Computed values

MoAl5 (space group R-3c), molybdenum self-interstitial (Mo_{i}) | RPBE + transition-state theory with r²SCAN vibrations (remark: the same calculation in r2SCAN missed its lab check on diffusion in compounds; its lowest form is Mo on Al's site plus Al interstitial; a lower path may exist) | log10 of the defect diffusivity in the basal plane in cm²/s at 300 °C -8.0
clean Mo(110) surface, MoCl5 adsorbed on a full inhibitor layer of C6H6 (bound by C6H6 → C6H5* + ½ H2; 2.6 per nm²), 1.54 nm² slab cell, gas phase at 10 Pa | transition-state theory on r²SCAN+rVV10 (remark: not checked against measurements; the adsorbed precursor is ionized, so this holds only at about one per cell; with estimated vibrations) | log10 of the equilibrium fractional coverage by the intact molecule at 400 °C, ignoring reactions -0.1
the reaction C2H5* + O* → C2H4* + OH* on Ir(211) | RPBE//rev-vdW-DF2 (remark: not checked against measurements) | reaction energy with each species adsorbed separately -0.31 eV
reactant complex of the gas-phase reaction Hf(CH3O)3Cp + C6H5OH → Hf(OC6H5)(CH3O)3 + CpH, singlet; second reactant: a molecular model of a phenolic hydroxyl; surface modeled: an oxidised carbon mask, or a resist | r²SCAN-D4//ωB97X-D3(BJ) (remark: not checked against measurements) | relative enthalpy at 298 K (vs. separated reactants) -40.1 kJ mol⁻¹
single Co adatom on 1 ML pseudomorphic Cu/Ru(0001) | transition-state theory on PBEsol with r²SCAN+rVV10's prefactor (remark: not checked against measurements; the added element's arrangement is assumed; only a scale, as the barrier is under 3 kT) | hop frequency per pathway in the easiest direction at 25 °C 2e+11 s⁻¹ | hop frequency per pathway in the easiest direction at 100 °C 3.3e+11 s⁻¹ | hop frequency per pathway in the easiest direction at 250 °C 5.9e+11 s⁻¹ | hop frequency per pathway in the easiest direction at 400 °C 8.1e+11 s⁻¹
gaseous CrO2(NH2)2, name: diamidodioxochromium | r²SCAN-D4//ωB97X-D3(BJ) (remark: not checked against measurements; the double hybrid and the other functionals disagree) | VDE of the anion 2.46 eV
amorphous InGaZnO4, Ga atom (bonded to 4 O; 2.96 Å from the defect) at an O vacancy (charge +2; the missing O was bonded to 2 In and 1 Zn; nearest metals In at 2.2 Å, Ga at 2.4 Å, Zn at 2.7 Å, Ga at 3.0 Å and In at 3.0 Å) | DFT (r2SCAN) (remark: such values missed their lab check; a learned potential made the glass) | ⁷¹Ga QCC (C_Q) 7.2 MHz | η (EFG) 0.74
gas-phase reaction MoOBr4 → MoOBr3 + Br | PBE0-D3(BJ) (remark: not checked against measurements) | ΔH_rxn at 298 K 133.9 kJ mol⁻¹ | reaction entropy change, ΔSr, at 298 K and 1 bar 155 J/(mol K)
rutile GeO2 (space group P42/mnm), H on O's site | hybrid DFT (HSE06) (remark: a further charge may be stable; this method missed its lab check) | highest stable defect charge state 1 e | lowest charge state that is stable 0.00 e
beta-gallium(III) oxide (space group C2/m), palladium on the gallium site (Pd_{Ga}), most favourable atomic arrangement for each defect charge | DFT (r2SCAN) (remark: the supercell may bias an open shell's anisotropy; not checked against measurements) | P_min (q = 0), lowest principal value of the elastic dipole tensor Pij (P > 0 for expansion) 3.2 eV | second-largest principal component of the elastic dipole tensor for charge state 0 (positive if the defect expands the lattice) 4.4 eV | maximum eigenvalue of the elastic dipole tensor Pij for q = 0 (positive = expansive) 9.2 eV
single ruthenium adatom at an A-type step, with its square microfacet, on Co(0001) | transition-state theory on RPBE (remark: the same calculation in r2SCAN+rVV10 missed its lab check on barriers; the prefactor is assumed, and may be tenfold off) | single-path rate of adatom descent at the step via atomic exchange at 25 °C 5.9e+09 s⁻¹ | single-path rate of adatom descent at the step via atomic exchange at 100 °C 1.9e+10 s⁻¹ | single-path rate of adatom descent at the step via atomic exchange at 250 °C 7.1e+10 s⁻¹
gas-phase DI channel e⁻ + AlH2Br → 2e⁻ + AlHBr⁺ + H | PBE0-D3(BJ)//ωB97X-D3(BJ) (remark: not checked against measurements) | 0 K thermochemical threshold energy 10.73 eV
diamond cubic silicon (space group Fd-3m), indium–vacancy pair (In_{Si}–V_{Si}), charge 0, spin 1/2, about C2h symmetry, nucleus: Si with 3 Si at 2.34 to 2.39 Å and 1 In at 2.86 Å, 3.81 Å from the atom with the most spin, mean of 4 alike | hybrid DFT (HSE06) (remark: sensitive to the k-mesh) | atomic spin population (Voronoi partitioning) 0.054 electrons | s contribution to the site's PAW-sphere spin magnetisation 0.005 electrons | p-orbital spin population in the atom's PAW sphere 0.020 electrons
wurtzite Ga0.75Sc0.25N with In on 8.33% of the cation sites, stress-free, one quasi-random Ga32Sc12In4N48 cell, single domain | DFT (r2SCAN) (remark: not checked against measurements) | piezoelectric constant e33 1.44 C m⁻² | piezoelectric constant e31 -0.49 C m⁻² | piezoelectric constant e15 -0.27 C m⁻² | effective piezoelectric stress coefficient e31,f of a clamped film -1.14 C m⁻²
clean Cu(111) surface, reaction triazole → C2H3N3* (with its ring open; triazole = 1,2,4-triazole), 0.88 nm² slab cell, gas phase at 10 Pa | transition-state theory on r²SCAN+rVV10 (remark: this method missed its lab check on sticking probabilities; with estimated vibrations) | log10 of the net rate per site in s⁻¹ at 150 °C, ignoring competing reactions -8.5 | log10 of the net rate per site in s⁻¹ at 250 °C, ignoring competing reactions -6.8 | log10 of the net rate per site in s⁻¹ at 350 °C, ignoring competing reactions -5.5 | log10 of the net rate per site in s⁻¹ at 450 °C, ignoring competing reactions -4.7
beta-Si3N4 (space group P63/m), Cr on Si's site, charge +1, spin 1/2, about Cs symmetry, nucleus: Si with 4 N at 1.72 to 1.76 Å, 2.96 Å from the atom with the most spin, mean of 2 alike | hybrid DFT (HSE06) (remark: the isotropic part lacks core polarization) | ²⁹Si A-tensor principal component of least magnitude -16.9 MHz | ²⁹Si principal hyperfine coupling constant (intermediate in magnitude) -17.2 MHz | ²⁹Si principal hyperfine coupling constant of largest magnitude -22.5 MHz